Simulation summary

CsBaIrH6 (110) surface in F-43m, no. 216, slab thickness = 11.7 Å by GGA-PBEsol => calculated smallest direct gap 2.664 eV